{"formula": "VN", "sg": "P-6m2", "case": "interstitial Os", "xc": "DFT-r2SCAN", "remark": "not checked against measurements; it pushes an atom of V off its site", "solution energy (against bulk Os) [eV]": 13.17}
{"formula": "the reactant complex of the gas-phase ligand exchange Cu(P(CH3)3)Cp + Al(CH3)3 → Cu(P(CH3)3)(CH3) + Al(CH3)2Cp", "case": "singlet", "xc": "ωB97X-D3(BJ)", "entropy at 298 K and 1 bar relative to the separated reactants [J/(mol K)]": -185.6, "Cu-Al distance (additional bond between the two reactants) [Å]": 2.79, "Cu-Al Mayer bond order (additional bond between the two reactants)": 0.13, "total Hirshfeld charge on the first reactant's atoms [e]": 0.27}
{"formula": "(110)-oriented CuCl surface", "case": "reaction Cu(acnac)* → Cu vacancy + Cu(acnac)(g) (acnac = 4-iminopent-2-en-2-olate) at a top Cu atom (originally bonded to 3 Cl), surface unit cell of 1.60 nm²", "xc": "r2SCAN+rVV10", "remark": "not checked against measurements; the whole slab distorted, so it may not be the real surface", "desorption energy of the etch product [eV]": 2.65}
{"formula": "Rh(acac)(cod) adsorbed on Rh(111) precovered with 23.5 B per nm²", "case": "1.57 nm² cell, acac: acetylacetonate, cod: 1,5-cyclooctadiene", "xc": "rev-vdW-DF2", "remark": "this method missed its lab check on clean surfaces; the surface itself rearranges; an adsorbed state may be short-lived; the layer has a lower arrangement that the search missed; the search may have missed a lower arrangement of the layer", "adsorption energy (negative if bound) [eV]": -2.63}
{"formula": "one Ir-for-Al substitution 2.8 Å deep in RuAl(100) with Al termination", "xc": "rev-vdW-DF2", "remark": "this method missed its lab check on pure metals", "substitution energy (Ir taken from solid Ir, Al returned to solid Al) [eV]": 2.10, "segregation energy (from the like site 5.8 Å deep, negative if this site is favored) [eV]": -0.08}
{"formula": "MgO", "case": "Ti-B pair (Ti_Mg–B_Mg), charge +1, spin 1, about C1 symmetry, nucleus: O with 5 Mg at 2.05 to 2.13 Å and 1 Ti at 2.20 Å, 2.2 Å from the atom with the most spin", "xc": "PBEsol on HSE06 geometries", "isotropic ¹⁷O hyperfine coupling a [MHz]": 0.41, "axial ¹⁷O hyperfine coupling b (A∥ = a + 2b) [MHz]": 1.52, "quadrupole coupling eQVzz/h of ¹⁷O [MHz]": -0.67, "net spin on the atom (in its Voronoi cell) [electrons]": 0.047}
{"formula": "amorphous In-Zn oxide (In:Zn = 1:1)", "case": "O atom (neighbours Zn at 1.92 Å (which has 3 O), In at 2.21 Å (6 O), In at 2.22 Å (5 O), In at 2.48 Å (4 O); 2.47 Å from the defect) at an O vacancy holding one H (charge +1; as H on metal; the missing O was bonded to 1 In and 2 Zn; nearest metals Zn at 1.8 Å, In at 2.1 Å, Zn at 2.4 Å, Zn at 3.4 Å and Zn at 3.5 Å)", "xc": "LAK ΔSCF on r2SCAN geometries", "remark": "not checked against measurements; a learned potential made the glass; the structure isn't a minimum in HSE06; without the cell's charged background, about 0.2 eV higher per unit of positive charge", "core-level O 1s binding-energy shift (relative to its element's mean in the defect-free film) [eV]": 0.14}
{"formula": "single S adatom on a freestanding 1T-PtSe₂ monolayer", "xc": "rev-vdW-DF2", "remark": "depends on the cell's size; not checked against measurements", "binding energy of the free neutral atom to the sheet (positive if bound) [eV]": 2.72}
{"formula": "single Al adatom at a square-microfacet (A-type) step on the Zn(0001) surface", "xc": "transition-state theory on r2SCAN+rVV10", "remark": "this method missed its lab check on barriers; the search for paths was incomplete; the adatom is metastable, as it's lower once it enters or rearranges the surface; a saddle lies slightly off the traced path", "rate per path of hopping along the step's foot (25 °C) [s⁻¹]": 1.2e+09, "rate per path of hopping along the step's foot (100 °C) [s⁻¹]": 6.4e+09, "rate per path of hopping along the step's foot (250 °C) [s⁻¹]": 4.2e+10, "rate per path of hopping along the step's foot (400 °C) [s⁻¹]": 1.2e+11}
{"formula": "CH3COOH adsorbed on clean ZrN(100)", "case": "not dissociated, surface concentration 0.73E14 cm-2", "xc": "r2SCAN+rVV10", "remark": "at best metastable, as a reacted form is lower in r2SCAN+rVV10", "deformation energy of the surface [eV]": 1.06, "deformation energy of the adsorbate [eV]": 3.99, "interaction energy of the deformed adsorbate and surface [eV]": -6.81, "nonlocal dispersion term of the adsorption energy [eV]": -0.29}
{"formula": "wurtzite AlN", "sg": "P63mc", "case": "B on Al's site next to Li on Al's site, charge 0, spin 1, about C1 symmetry, nucleus: B with 4 N at 1.61 to 1.66 Å, part of the defect, 1.61 Å from the atom with the most spin", "xc": "r2SCAN on HSE06 geometries", "quadrupole coupling eQVzz/h of ¹¹B [MHz]": 0.29, "net spin on the atom (in its Voronoi cell) [electrons]": -0.016}
{"formula": "the gas-phase oxidative addition Ru(CH2CHCH2)2 + N2H4 → Ru(CH2CHCH2)2(NH2)2", "xc": "r2SCAN-D4//ωB97X-D3(BJ)", "remark": "the same calculation in ωB97M-V missed its lab check on transition metals' reaction enthalpies", "reaction enthalpy at 298 K [kJ/mol]": -211.6}
{"formula": "layered hexagonal (held flat) ZnO with Na on 4.17% of the cation sites and In on 4.17% of the cation sites", "case": "stress-free, one quasi-random Zn44Na2In2O48 cell", "xc": "r2SCAN+rVV10", "mean Bader charge of Zn [e]": 1.31, "mean Bader charge of Na [e]": 0.85, "mean Bader charge of In [e]": 1.88, "mean Bader charge of O [e]": -1.31}
{"formula": "m-HfO₂", "case": "Nb-In pair (Nb_Hf–In_Hf), charge +1, spin 1/2, about C1 symmetry, nucleus: In with 7 O at 2.09 to 2.34 Å, part of the defect, 2.21 Å from the atom with the most spin", "xc": "DFT-HSE06", "quadrupole coupling eQVzz/h of ¹¹⁵In [MHz]": 109, "field-gradient asymmetry η": 0.69, "net spin on the atom (in its Voronoi cell) [electrons]": -0.004, "net s spin on the atom (in its PAW sphere) [electrons]": -0.003, "net p spin on the atom (in its PAW sphere) [electrons]": -0.005}
{"formula": "clean α-Al₂O₃(0001)", "case": "N atom (bonded to H and 2 C, and to Al of the surface) of intact adsorbed HNEtMe, adsorption density 0.73 nm⁻²", "xc": "HSE06 ΔSCF on r2SCAN+rVV10 geometries", "core-level N 1s binding energy (from the vacuum level of the adsorbate-free surface, calibrated to one measured line) [eV]": 406.13}
{"formula": "diamond (C)", "case": "Re at a substitutional site (Re_C), total spin moment of 2 μB in the +1 charge state and 1 μB in the 0 charge state", "xc": "DFT-HSE06", "mass-weighted displacement ΔQ between the charge states (+1/0) [amu^½ Å]": 0.19, "largest displacement of an atom between the charge states (+1/0) [Å]": 0.01}
{"formula": "amorphous Ga-Zn-O with Ga:Zn = 1:5", "case": "O atom (bonded to 2 Ga and 2 Zn; 3.90 Å from the defect) at interstitial H (charge +1; as a hydroxyl; nearest metals Zn at 2.5 Å, Ga at 2.5 Å, Zn at 2.5 Å, Zn at 2.6 Å and Zn at 2.7 Å)", "xc": "HSE06 on r2SCAN geometries", "remark": "such values missed their lab check; a learned potential made the glass; the sign means little, as η is near 1", "quadrupole coupling C_Q of ¹⁷O [MHz]": 2.93}
{"formula": "α-cristobalite SiO₂(101) surface with 4.9 single silanol groups per nm²", "case": "band of the symmetric C-H stretch of CH3 bonded to Si (3 modes per cell) at the reacting site before the step O-SiMe3* + SiH2Cl2 → O-SiH2Cl* + SiMe3Cl (earlier: SiMe3(NMe2) binds at O-H and loses NMe2 as HNMe2), 1.6 nm² supercell", "xc": "DFT-PBEsol", "remark": "not checked against measurements", "infrared intensity (per cell, field normal to the surface) [km/mol]": 1.6}
{"formula": "Ru diffusion along the coincidence interface of Cu(111) with two sheets of graphene", "case": "near-coincidence match of 12:13 surface cells, in-plane rotation 16.1°, misfit accommodated by straining graphene -1.5% and -1.5%", "xc": "RPBE+D4", "remark": "the same calculation in r2SCAN missed its lab check; an idealized interface; its electronic state is unsure; its dispersion energy is unsure", "migration barrier of the Ru interstitial or interstitialcy (along [-101]) [eV]": 0.97, "migration barrier of the Ru interstitial or interstitialcy (along [1-21]) [eV]": 0.97}
{"formula": "single Mo adatom on the Nb(100) surface", "xc": "transition-state theory on RPBE with r2SCAN+rVV10's prefactor", "remark": "the same calculation in r2SCAN+rVV10 missed its lab check on barriers; the saddle is unconfirmed", "rate per path of hopping in the easiest direction (25 °C) [s⁻¹]": 7e-09, "rate per path of hopping in the easiest direction (100 °C) [s⁻¹]": 0.00011}
{"formula": "gallium vacancy near the interface of HfO₂ with the (0001) surface of GaN", "case": "3.5-Å depth in GaN relative to interface 1, (0001) (Ga-polar) GaN face adjoining HfO₂, bonded to 4 N atoms", "xc": "DFT-HSE06", "remark": "one site in one model; a metastable level; includes a wider rearrangement of the stack; a broken-symmetry spin state; this method missed its lab check; includes rebonding", "vertical level above valence band of GaN (charge +1 to 0) [eV]": 3.42, "relaxation energy after the vertical transition (charge +1 to 0) [eV]": 1.60, "mass-weighted displacement ΔQ between the charge states (+1/0) [amu^½ Å]": 26.4}
{"formula": "cubic SiC", "sg": "F4̄3m, #216", "case": "B interstitial at the Si-core Lomer dislocation, Burgers vector 1/2⟨110⟩, line along ⟨110⟩, glide plane (001), core structure: 5/7 ring, one defect per 12.3 Å of line", "xc": "DFT-r2SCAN", "remark": "this method missed its lab check in Si; the crystal between the cell's cores is strongly sheared", "binding energy to the dislocation (positive if they attract, Fermi level at mid-gap, charge +1 at the core and +3 in the bulk) [eV]": 4.16, "binding energy to the dislocation (positive if they attract, charge +1) [eV]": 4.53}
{"formula": "O interstitial in amorphous In-Zn-O (In:Zn = 5:1)", "case": "site hosting a peroxo group at defect charge 0, one O having In neighbors at 2.26 and 2.33 Å, its partner Zn at 2.06 Å and In at 2.29 and 2.36 Å", "xc": "DFT-HSE06", "remark": "a learned potential made the glass; not checked against measurements, and a related check on crystals missed; the RPA puts such levels lower in energy; one site in one model; includes a lasting rearrangement of the glass", "transition level below conduction band (0/-2) [eV]": 0.49}
{"formula": "Fe diffusion in bulk Cu", "xc": "DFT-r2SCAN", "remark": "this method missed its lab check", "energy of the substitutional Fe above the most stable state of Fe there [eV]": 0.00, "energy of the pair of substitutional Fe and a vacancy on Cu sites above the most stable state of Fe there [eV]": 1.14}
{"formula": "(1̄11)-oriented β-ZrF₄ surface", "case": "reaction Zr* + 4 F* + 2 SiH4(g) → Zr vacancy + ZrH2F2(g) + 2 SiH3F(g) at a top Zr atom (originally bonded to 6 F), surface unit cell of 1.80 nm²", "xc": "rev-vdW-DF2//r2SCAN+rVV10", "remark": "r2SCAN+rVV10 missed its lab check on which materials etch", "overall reaction energy per atom removed [eV]": 4.37}
{"formula": "the gas-phase ligand exchange Co(Me-amd)2 + SiH2Cl2 → Co(Me-amd)Cl + SiH2ClN(C(CH3)(NCH3))(CH3)", "case": "Me-amd: N,N'-dimethylacetamidinate", "xc": "ωB97X-D3(BJ)", "Co-Cl distance (new bond in the first product) [Å]": 2.15, "Co-Cl Mayer bond order (new bond in the first product)": 1.01, "Hirshfeld charge on the Co in the first product [e]": 0.39, "Si-N distance (new bond in the second product) [Å]": 1.79, "Si-N Mayer bond order (new bond in the second product)": 1.37, "Hirshfeld charge on the Si in the second product [e]": 0.33}
{"formula": "(100)-oriented orthorhombic Hf₀.₅Zr₀.₅O₂ on amorphous Al₂O₃", "case": "O vacancy (charge +2; at the interface; nearest its centre are O at 1.2 Å, O at 2.2 Å and Hf at 2.2 Å) in a stack", "xc": "PBEsol on HSE06 geometries", "remark": "atoms' shifts narrowly missed their lab check; one small model of the interface; the alloy is an ordered stand-in", "initial-state O 1s binding-energy shift caused by the defect (one atom 3.2 Å from the defect's centre) [eV]": 0.21, "initial-state O 1s binding-energy shift caused by the defect (one atom 3.3 Å from the defect's centre) [eV]": 0.36, "initial-state O 1s binding-energy shift caused by the defect (one atom 3.5 Å from the defect's centre, the 3rd highest in value of 3 sorts there) [eV]": 0.17, "initial-state O 1s binding-energy shift caused by the defect (one atom 3.5 Å from the defect's centre, the 2nd highest in value of 3 sorts there) [eV]": 0.40, "initial-state O 1s binding-energy shift caused by the defect (one atom 3.5 Å from the defect's centre, the highest in value of 3 sorts there) [eV]": 0.46}
{"formula": "gaseous InHMe", "case": "name: hydrido(methyl)indium", "xc": "G0W0@ωB97X-D3(BJ)//ωB97X-D3(BJ)", "remark": "not checked against measurements", "binding energy of occupied level 7 (counted from the highest, with levels of like energy grouped) [eV]": 13.9, "binding energy of occupied level 8 (counted from the highest, with levels of like energy grouped) [eV]": 21.7, "binding energy of occupied level 9 (counted from the highest, with levels of like energy grouped) [eV]": 24.3, "binding energy of occupied level 10 (counted from the highest, with levels of like energy grouped) [eV]": 24.5}
{"formula": "reaction MoOCl₃* + Si* → MoOCl₂* + SiCl* on Mo(110) precovered with 10.7 Si per nm²", "case": "1.12 nm² surface supercell", "xc": "optB88-vdW//rev-vdW-DF2", "remark": "the same calculation in rev-vdW-DF2 missed its lab check on clean surfaces' barriers; the surface itself rearranges", "energy of the transition state less that on the clean surface, both relative to the gas [eV]": 2.40}
{"formula": "clean NiO(100)", "case": "reaction Ni* + 2 HCl(g) + 2 pyridine(g) → Ni vacancy holding 2 H + NiCl2(py)2(g) (py = pyridine) at a top Ni atom (originally bonded to 5 O), surface unit cell of 1.38 nm²", "xc": "RPBE//r2SCAN+rVV10", "remark": "not checked against measurements; a structure isn't fully relaxed; another spin state is close in energy", "overall reaction energy per atom removed [eV]": -1.55}
{"formula": "amorphous Ga₂O₃ (a-Ga₂O₃)", "case": "Ga atom (bonded to 5 O; 3.52 Å from the defect) at an O vacancy with one H 3.0 Å away (charge -1; as H on metal; the missing O was bonded to 3 Ga; the metals nearest to the vacant site are Ga at 1.0 Å, Ga at 1.8 Å, Ga at 2.5 Å, Ga at 3.0 Å and Ga at 3.2 Å)", "xc": "LAK on r2SCAN geometries", "remark": "such values missed their lab check; a learned potential made the glass; metals trap two of the electrons; includes a lasting rearrangement of the glass", "quadrupole coupling C_Q of ⁷¹Ga [MHz]": -22.4}
{"formula": "surface reaction SiHI₂* → SiI₂* + H* on CsCl-type RuSi (110), Ru/Si-terminated, carrying 10.3 Si per nm² beforehand", "case": "0.97 nm² surface supercell", "xc": "r2SCAN+rVV10//rev-vdW-DF2", "remark": "the same calculation in rev-vdW-DF2 missed its lab check on clean surfaces' barriers; the saddle has no imaginary mode on a rigid slab; the barrier may be too low, as DFT didn't follow the whole path", "activation barrier from the adsorbed reactant [eV]": 0.54, "reverse activation barrier from the separately adsorbed products [eV]": 1.40, "energy of the transition state less that on the clean surface, both relative to the gas [eV]": 0.68}